{"compound": "tetragonal copper zinc silicon selenide (Cu2ZnSiSe4)", "space_group": "I-42m, tetragonal", "system": "temperature: 300", "method": "Boltzmann equation in PET-MAD, on a structure that the potential relaxed and DFT didn't", "average phonon thermal conductivity at 300 K from Boltzmann transport with an ML potential [W/m-K]": 4.69, "largest principal value of the lattice thermal conductivity tensor at 300 K (machine learning interatomic potential, phonon BTE) [W/m-K]": 4.78, "lowest principal lattice thermal conductivity (LTC) at 300 K from a phonon BTE calculation with a machine learning potential (MLP) [W/m-K]": 4.52, "κph anisotropy ratio (max/min, 300 K, MLFF + BTE)": 1.06, "orientation-averaged phonon thermal conductivity at 300 K excluding phonon-isotope scattering (BTE with MLIP force constants) [W/m-K]": 4.75, "ratio of coherences' conductivity κC to total lattice thermal conductivity at 300 K (Boltzmann equation, machine-learned force field) [%]": 2.47}
{"compound": "rhombohedral Sn3GeTe4", "space_group": "R3m, rhombohedral", "system": "temperature: 300", "method": "Boltzmann equation in PET-MAD, on a structure that the potential relaxed and DFT didn't", "average phonon thermal conductivity at 300 K from Boltzmann transport with an ML potential [W/m-K]": 1.59, "largest principal value of the lattice thermal conductivity tensor at 300 K (machine learning interatomic potential, phonon BTE) [W/m-K]": 1.64, "lowest principal lattice thermal conductivity (LTC) at 300 K from a phonon BTE calculation with a machine learning potential (MLP) [W/m-K]": 1.56, "κph anisotropy ratio (max/min, 300 K, MLFF + BTE)": 1.05, "orientation-averaged phonon thermal conductivity at 300 K excluding phonon-isotope scattering (BTE with MLIP force constants) [W/m-K]": 1.60, "average phonon broadening relative to mode frequency at 300 K from the BTE with a machine-learning force field [%]": 4.02}
{"compound": "Rb3InBiAs", "space_group": "Ima2", "system": "temperature: 300", "method": "Boltzmann equation in PET-MAD, on a structure that the potential relaxed and DFT didn't", "average phonon thermal conductivity at 300 K from Boltzmann transport with an ML potential [W/m-K]": 0.29, "largest principal value of the lattice thermal conductivity tensor at 300 K (machine learning interatomic potential, phonon BTE) [W/m-K]": 0.41, "lowest principal lattice thermal conductivity (LTC) at 300 K from a phonon BTE calculation with a machine learning potential (MLP) [W/m-K]": 0.22, "κph anisotropy ratio (max/min, 300 K, MLFF + BTE)": 1.81, "orientation-averaged phonon thermal conductivity at 300 K excluding phonon-isotope scattering (BTE with MLIP force constants) [W/m-K]": 0.29, "average phonon broadening relative to mode frequency at 300 K from the BTE with a machine-learning force field [%]": 5.33}
{"compound": "cubic zinc ferrite (ZnFe2O4)", "space_group": "Fd-3m, cubic", "system": "temperature: 300", "method": "Boltzmann equation in PET-OMat, on a structure that the potential relaxed and DFT didn't", "average phonon thermal conductivity at 300 K from Boltzmann transport with an ML potential [W/m-K]": 18.10, "largest principal value of the lattice thermal conductivity tensor at 300 K (machine learning interatomic potential, phonon BTE) [W/m-K]": 18.10, "lowest principal lattice thermal conductivity (LTC) at 300 K from a phonon BTE calculation with a machine learning potential (MLP) [W/m-K]": 18.10, "κph anisotropy ratio (max/min, 300 K, MLFF + BTE)": 1.00, "orientation-averaged phonon thermal conductivity at 300 K excluding phonon-isotope scattering (BTE with MLIP force constants) [W/m-K]": 18.37, "average phonon broadening relative to mode frequency at 300 K from the BTE with a machine-learning force field [%]": 1.62, "expt.": "thermal conductivity 0.04 W/(cm K) (ceramic, 300 K, sintered at 1300 C, longitudinal heat flow)"}
{"compound": "tetragonal ZnCuAgSiTe4", "space_group": "I-4, tetragonal", "system": "temperature: 300", "method": "Boltzmann equation in PET-MAD, on a structure that the potential relaxed and DFT didn't", "average phonon thermal conductivity at 300 K from Boltzmann transport with an ML potential [W/m-K]": 3.78, "largest principal value of the lattice thermal conductivity tensor at 300 K (machine learning interatomic potential, phonon BTE) [W/m-K]": 3.99, "lowest principal lattice thermal conductivity (LTC) at 300 K from a phonon BTE calculation with a machine learning potential (MLP) [W/m-K]": 3.36, "κph anisotropy ratio (max/min, 300 K, MLFF + BTE)": 1.19, "orientation-averaged phonon thermal conductivity at 300 K excluding phonon-isotope scattering (BTE with MLIP force constants) [W/m-K]": 3.84, "average phonon broadening relative to mode frequency at 300 K from the BTE with a machine-learning force field [%]": 1.51}
{"compound": "orthorhombic TiGeO4", "space_group": "Cmmm, orthorhombic", "system": "temperature: 300", "method": "Boltzmann equation in PET-MAD, on a structure that the potential relaxed and DFT didn't", "average phonon thermal conductivity at 300 K from Boltzmann transport with an ML potential [W/m-K]": 17.30, "largest principal value of the lattice thermal conductivity tensor at 300 K (machine learning interatomic potential, phonon BTE) [W/m-K]": 25.17, "lowest principal lattice thermal conductivity (LTC) at 300 K from a phonon BTE calculation with a machine learning potential (MLP) [W/m-K]": 12.12, "κph anisotropy ratio (max/min, 300 K, MLFF + BTE)": 2.08, "orientation-averaged phonon thermal conductivity at 300 K excluding phonon-isotope scattering (BTE with MLIP force constants) [W/m-K]": 17.57, "average phonon broadening relative to mode frequency at 300 K from the BTE with a machine-learning force field [%]": 2.45}
{"compound": "monoclinic Al4BeS7", "space_group": "C2, monoclinic", "system": "temperature: 300", "method": "Boltzmann equation in PET-MAD, on a structure that the potential relaxed and DFT didn't", "average phonon thermal conductivity at 300 K from Boltzmann transport with an ML potential [W/m-K]": 17.51, "largest principal value of the lattice thermal conductivity tensor at 300 K (machine learning interatomic potential, phonon BTE) [W/m-K]": 19.11, "lowest principal lattice thermal conductivity (LTC) at 300 K from a phonon BTE calculation with a machine learning potential (MLP) [W/m-K]": 15.69, "κph anisotropy ratio (max/min, 300 K, MLFF + BTE)": 1.22, "orientation-averaged phonon thermal conductivity at 300 K excluding phonon-isotope scattering (BTE with MLIP force constants) [W/m-K]": 17.67, "average phonon broadening relative to mode frequency at 300 K from the BTE with a machine-learning force field [%]": 0.60}
{"compound": "cubic lanthanum hafnate (La2Hf2O7)", "space_group": "Fd-3m, cubic", "system": "temperature: 300", "method": "Boltzmann equation in PET-OMat, on a structure that the potential relaxed and DFT didn't", "average phonon thermal conductivity at 300 K from Boltzmann transport with an ML potential [W/m-K]": 2.06, "largest principal value of the lattice thermal conductivity tensor at 300 K (machine learning interatomic potential, phonon BTE) [W/m-K]": 2.06, "lowest principal lattice thermal conductivity (LTC) at 300 K from a phonon BTE calculation with a machine learning potential (MLP) [W/m-K]": 2.06, "κph anisotropy ratio (max/min, 300 K, MLFF + BTE)": 1.00, "orientation-averaged phonon thermal conductivity at 300 K excluding phonon-isotope scattering (BTE with MLIP force constants) [W/m-K]": 2.07, "average phonon broadening relative to mode frequency at 300 K from the BTE with a machine-learning force field [%]": 6.10}
{"compound": "Fe2GeO4", "space_group": "Fd-3m", "system": "temperature: 300, grain: 50", "method": "Boltzmann equation in PET-OMat, on a structure that the potential relaxed and DFT didn't", "average phonon thermal conductivity at 300 K from Boltzmann transport with an ML potential [W/m-K]": 12.84, "largest principal value of the lattice thermal conductivity tensor at 300 K (machine learning interatomic potential, phonon BTE) [W/m-K]": 12.84, "lowest principal lattice thermal conductivity (LTC) at 300 K from a phonon BTE calculation with a machine learning potential (MLP) [W/m-K]": 12.84, "κph anisotropy ratio (max/min, 300 K, MLFF + BTE)": 1.00, "orientation-averaged phonon thermal conductivity at 300 K excluding phonon-isotope scattering (BTE with MLIP force constants) [W/m-K]": 12.95, "average phonon broadening relative to mode frequency at 300 K from the BTE with a machine-learning force field [%]": 1.73}
{"compound": "monoclinic Pd4NiO5", "space_group": "C2/c, monoclinic", "system": "temperature: 300", "method": "Boltzmann equation in PET-OMat, on a structure that the potential relaxed and DFT didn't", "average phonon thermal conductivity at 300 K from Boltzmann transport with an ML potential [W/m-K]": 39.27, "largest principal value of the lattice thermal conductivity tensor at 300 K (machine learning interatomic potential, phonon BTE) [W/m-K]": 46.31, "lowest principal lattice thermal conductivity (LTC) at 300 K from a phonon BTE calculation with a machine learning potential (MLP) [W/m-K]": 33.28, "κph anisotropy ratio (max/min, 300 K, MLFF + BTE)": 1.39, "orientation-averaged phonon thermal conductivity at 300 K excluding phonon-isotope scattering (BTE with MLIP force constants) [W/m-K]": 42.95, "average phonon broadening relative to mode frequency at 300 K from the BTE with a machine-learning force field [%]": 0.48}
{"compound": "beta-NaFeO2-type zinc germanium nitride", "system": "temperature: 300", "method": "Boltzmann equation in PET-MAD, on a structure that the potential relaxed and DFT didn't", "average phonon thermal conductivity at 300 K from Boltzmann transport with an ML potential [W/m-K]": 66.43, "largest principal value of the lattice thermal conductivity tensor at 300 K (machine learning interatomic potential, phonon BTE) [W/m-K]": 70.20, "lowest principal lattice thermal conductivity (LTC) at 300 K from a phonon BTE calculation with a machine learning potential (MLP) [W/m-K]": 63.56, "κph anisotropy ratio (max/min, 300 K, MLFF + BTE)": 1.10, "orientation-averaged phonon thermal conductivity at 300 K excluding phonon-isotope scattering (BTE with MLIP force constants) [W/m-K]": 72.50, "average phonon broadening relative to mode frequency at 300 K from the BTE with a machine-learning force field [%]": 0.71}
{"compound": "orthorhombic calcium metaborate (CaB2O4)", "space_group": "Pbcn, orthorhombic", "system": "temperature: 300", "method": "Boltzmann equation in PET-MAD, on a structure that the potential relaxed and DFT didn't", "average phonon thermal conductivity at 300 K from Boltzmann transport with an ML potential [W/m-K]": 4.29, "largest principal value of the lattice thermal conductivity tensor at 300 K (machine learning interatomic potential, phonon BTE) [W/m-K]": 8.04, "lowest principal lattice thermal conductivity (LTC) at 300 K from a phonon BTE calculation with a machine learning potential (MLP) [W/m-K]": 2.02, "κph anisotropy ratio (max/min, 300 K, MLFF + BTE)": 3.97, "orientation-averaged phonon thermal conductivity at 300 K excluding phonon-isotope scattering (BTE with MLIP force constants) [W/m-K]": 4.49, "average phonon broadening relative to mode frequency at 300 K from the BTE with a machine-learning force field [%]": 3.75}